DFT results

Cu2ZnSe2S (Cmc21) / r2SCAN / atomic volume: 20 Å3/atom
Ge3Te4 (R-3m, #166) / r²SCAN+rVV10 / atomic volume: 27 Å3/atom